Simulation summary

Task: estimate the RPBE on rescaled r2SCAN geometries result for an added carbon atom in amorphous W$_{4}$N (in one cell, at the most stable site, with nearby atoms W 2.14, W 2.14, W 2.17, W 2.26, W 2.29, W 2.42, W 2.43 Å away, without zero-point energy) (remark: not checked against measurements; a learned potential made the glass).
Answer: E$_{s}$ at the most stable site per atom (diamond reference) -1.02 eV

Q: What does PBEsol on rescaled r2SCAN geometries give for an extra N atom in amorphous W4N (in one cell, at the most stable site, with nearby atoms W 2.03, W 2.04, W 2.05, W 2.05, W 2.16 Å away, without zero-point energy) (remark: not checked against measurements; a learned potential made the glass)?
A: The lowest site solution energy per atom referenced to gaseous N$_{2}$ is -1.88 eV.

Task: estimate the r²SCAN result for an added sulfur atom in amorphous Ti$_{35}$Si$_{22}$N$_{43}$ (mean over sampled cells, zero-point vibrations neglected) (remark: not checked against measurements; a site's energy may be too low, if the glass itself settled; a most stable site has a host atom moved to another place, and a lower one may have been missed; the glass itself settled at a site, which makes this unsure; a learned potential made the glass).
Answer: solution energy E$_{sol}$ at the lowest-energy site (per atom, referenced to triplet S$_{2}$ gas) -2.19 eV

Task: estimate the r²SCAN result for an extra N atom in amorphous Ta50C25N25 (in one cell, at the most stable site, with nearby atoms Ta 2.10, Ta 2.14, Ta 2.15, Ta 2.19, Ta 2.25 Å away, without zero-point energy) (remark: not checked against measurements; a learned potential made the glass).
Answer: lowest site solution energy per atom referenced to gaseous N$_{2}$ -1.88 eV